DFT results

PBEsol gives Co₂RhZnC (P4/mmm, #123) a density of 9.073 g/cm³, a mean distance to the nearest neighbour of 2.034 Å, a lattice constant a of 3.709 Å, a lattice constant c of 3.968 Å and a mean distance from the Zn site to its 12 nearest neighbours of 2.684 Å.
r2SCAN gives Nb₃Mg₂O₈ (C2/m, #12) a density of 4.952 g/cm³, a mean distance to the nearest neighbour of 2.016 Å, a lattice constant a of 10.87 Å, a lattice constant b of 5.999 Å, a lattice constant c of 5.060 Å and a β of the conventional cell of 112.3 °.